DFT results

aqueous [Pb(C2H4NO2)(H2O)3]⁺, roughly square pyramidal, singlet, ligand bound by 1 amine N and 1 carboxyl O; ligand, in any protonation state: glycinate | B3LYP-D4/C-PCM with 12 explicit outer waters | average Pb–O(carboxyl) bond length: 2.437 Å | ⟨r(Pb–N_amine)⟩: 2.516 Å | mean Pb–O(aqua) distance: 2.675 Å | number of hydrogen bonds donated to outer-sphere water molecules: 5 | no. of H-bonds accepted from outer H₂O: 3